{"formula": "RuAuZn", "sg": "P4/nmm", "xc": "DFT-r2SCAN", "shear modulus of elasticity [GPa]": 51.7, "Young's modulus [GPa]": 141, "Poisson ratio": 0.36, "calculated density [g/cm³]": 13.5, "bulk modulus (K) [GPa]": 167, "elastic anisotropy (universal index)": 1.2}
{"formula": "Cs3Ca2H7", "sg": "I4/mmm", "xc": "DFT-r2SCAN", "shear modulus of elasticity [GPa]": 12.8, "Young's modulus [GPa]": 31.4, "Poisson ratio": 0.23, "calculated density [g/cm³]": 3.09, "bulk modulus (K) [GPa]": 18.9, "elastic anisotropy (universal index)": 0.51}
{"formula": "Mg3FeAl12Si4O24(BO3)4", "sg": "Pm", "xc": "r2SCAN+U", "shear modulus of elasticity [GPa]": 86.2, "Young's modulus [GPa]": 218, "Poisson ratio": 0.26, "calculated density [g/cm³]": 3.00, "bulk modulus (K) [GPa]": 151, "elastic anisotropy (universal index)": 0.55}
{"formula": "BaRhSbO6", "sg": "P312", "xc": "DFT-r2SCAN", "shear modulus of elasticity [GPa]": 37.5, "Young's modulus [GPa]": 99.4, "Poisson ratio": 0.32, "calculated density [g/cm³]": 5.48, "bulk modulus (K) [GPa]": 86.3, "elastic anisotropy (universal index)": 1.3}
{"formula": "Tb(SO4)(OH)", "sg": "P21/c", "xc": "DFT-r2SCAN", "shear modulus of elasticity [GPa]": 41.4, "Young's modulus [GPa]": 104, "Poisson ratio": 0.26, "calculated density [g/cm³]": 5.08, "bulk modulus (K) [GPa]": 67.7, "elastic anisotropy (universal index)": 0.43}
{"formula": "ZnBr2", "sg": "I4_1/acd", "xc": "r2SCAN+rVV10", "shear modulus of elasticity [GPa]": 8.6, "Young's modulus [GPa]": 21.3, "Poisson ratio": 0.24, "calculated density [g/cm³]": 4.36, "bulk modulus (K) [GPa]": 13.2, "elastic anisotropy (universal index)": 1.6, "lab value": "density 4.21 g/cm³ (298 K)"}
{"formula": "ZrNi2Si2", "sg": "I4/mmm", "xc": "DFT-r2SCAN", "shear modulus of elasticity [GPa]": 89.6, "Young's modulus [GPa]": 231, "Poisson ratio": 0.29, "calculated density [g/cm³]": 6.48, "bulk modulus (K) [GPa]": 183, "elastic anisotropy (universal index)": 0.19}
{"formula": "CuH10As4O16", "sg": "P-1", "xc": "r2SCAN+rVV10", "shear modulus of elasticity [GPa]": 21.8, "Young's modulus [GPa]": 54.9, "Poisson ratio": 0.26, "calculated density [g/cm³]": 3.39, "bulk modulus (K) [GPa]": 34.9, "elastic anisotropy (universal index)": 1.0}
{"formula": "ferroelectric SrBi2Ta2O9", "xc": "DFT-r2SCAN", "shear modulus of elasticity [GPa]": 68.9, "Young's modulus [GPa]": 163, "Poisson ratio": 0.19, "calculated density [g/cm³]": 8.66, "bulk modulus (K) [GPa]": 82.6, "elastic anisotropy (universal index)": 0.32, "lab value": "density 8.785 g/cm³ (orthorhombic layered perovskite, theoretical density from lattice constants)"}
{"formula": "La2Cu4Zn5", "sg": "Fmmm", "xc": "DFT-r2SCAN", "shear modulus of elasticity [GPa]": 38.0, "Young's modulus [GPa]": 99.6, "Poisson ratio": 0.31, "calculated density [g/cm³]": 7.38, "bulk modulus (K) [GPa]": 87.3, "elastic anisotropy (universal index)": 0.18}
{"formula": "MnNi3Cu4", "sg": "C2/m", "xc": "DFT-r2SCAN", "shear modulus of elasticity [GPa]": 65.6, "Young's modulus [GPa]": 175, "Poisson ratio": 0.33, "calculated density [g/cm³]": 8.92, "bulk modulus (K) [GPa]": 174, "elastic anisotropy (universal index)": 0.39}
{"formula": "cubic quadruple perovskite SrMn7O12", "xc": "r2SCAN+U", "shear modulus of elasticity [GPa]": 81.9, "Young's modulus [GPa]": 216, "Poisson ratio": 0.32, "calculated density [g/cm³]": 5.39, "bulk modulus (K) [GPa]": 197, "elastic anisotropy (universal index)": 0.01}
{"formula": "ScHf2AuN", "sg": "P4/mmm", "xc": "DFT-r2SCAN", "shear modulus of elasticity [GPa]": 108, "Young's modulus [GPa]": 268, "Poisson ratio": 0.24, "calculated density [g/cm³]": 12.2, "bulk modulus (K) [GPa]": 169, "elastic anisotropy (universal index)": 0.13}
{"formula": "Ni5SiAs", "sg": "P4/mmm", "xc": "DFT-r2SCAN", "shear modulus of elasticity [GPa]": 73.0, "Young's modulus [GPa]": 195, "Poisson ratio": 0.34, "calculated density [g/cm³]": 8.13, "bulk modulus (K) [GPa]": 201, "elastic anisotropy (universal index)": 1.1}
{"formula": "Ti3PdZn2", "sg": "P4mm", "xc": "DFT-r2SCAN", "shear modulus of elasticity [GPa]": 61.2, "Young's modulus [GPa]": 160, "Poisson ratio": 0.31, "calculated density [g/cm³]": 6.83, "bulk modulus (K) [GPa]": 137, "elastic anisotropy (universal index)": 2.4}
{"formula": "Zr2PtAl3", "sg": "R-3m", "xc": "DFT-r2SCAN", "shear modulus of elasticity [GPa]": 93.8, "Young's modulus [GPa]": 232, "Poisson ratio": 0.24, "calculated density [g/cm³]": 7.36, "bulk modulus (K) [GPa]": 146, "elastic anisotropy (universal index)": 0.01}
{"formula": "Cu6Hg3As4S12", "sg": "R3", "xc": "DFT-r2SCAN", "shear modulus of elasticity [GPa]": 24.0, "Young's modulus [GPa]": 63.7, "Poisson ratio": 0.33, "calculated density [g/cm³]": 5.41, "bulk modulus (K) [GPa]": 61.2, "elastic anisotropy (universal index)": 0.83, "lab value": "density 5.5 g/cm³ (aktashite)"}
{"formula": "Sc2RhPdAl4", "sg": "Amm2", "xc": "DFT-r2SCAN", "shear modulus of elasticity [GPa]": 53.1, "Young's modulus [GPa]": 138, "Poisson ratio": 0.30, "calculated density [g/cm³]": 4.93, "bulk modulus (K) [GPa]": 114, "elastic anisotropy (universal index)": 0.68}
{"formula": "Sc4Mg3", "sg": "I4/mmm", "xc": "DFT-r2SCAN", "shear modulus of elasticity [GPa]": 32.9, "Young's modulus [GPa]": 80.8, "Poisson ratio": 0.23, "calculated density [g/cm³]": 2.51, "bulk modulus (K) [GPa]": 49.8, "elastic anisotropy (universal index)": 2.2}
{"formula": "NdScSi", "sg": "I4/mmm", "xc": "DFT-r2SCAN", "shear modulus of elasticity [GPa]": 48.7, "Young's modulus [GPa]": 119, "Poisson ratio": 0.22, "calculated density [g/cm³]": 4.91, "bulk modulus (K) [GPa]": 71.7, "elastic anisotropy (universal index)": 0.24}
{"formula": "Li2AlO(BO3)", "sg": "P2_1/c", "xc": "DFT-r2SCAN", "shear modulus of elasticity [GPa]": 38.9, "Young's modulus [GPa]": 99.5, "Poisson ratio": 0.28, "calculated density [g/cm³]": 2.37, "bulk modulus (K) [GPa]": 63.4, "elastic anisotropy (universal index)": 2.0}
{"formula": "La2B3Br", "sg": "P-6m2", "xc": "DFT-r2SCAN", "shear modulus of elasticity [GPa]": 49.4, "Young's modulus [GPa]": 121, "Poisson ratio": 0.23, "calculated density [g/cm³]": 5.67, "bulk modulus (K) [GPa]": 72.4, "elastic anisotropy (universal index)": 0.43}
{"formula": "L12 ThRh3", "xc": "DFT-r2SCAN", "shear modulus of elasticity [GPa]": 78.5, "Young's modulus [GPa]": 206, "Poisson ratio": 0.31, "calculated density [g/cm³]": 13, "bulk modulus (K) [GPa]": 184, "elastic anisotropy (universal index)": 0.07}
{"formula": "Hf5Rh6Au", "sg": "Immm", "xc": "DFT-r2SCAN", "shear modulus of elasticity [GPa]": 54.7, "Young's modulus [GPa]": 150, "Poisson ratio": 0.37, "calculated density [g/cm³]": 14, "bulk modulus (K) [GPa]": 197, "elastic anisotropy (universal index)": 0.27}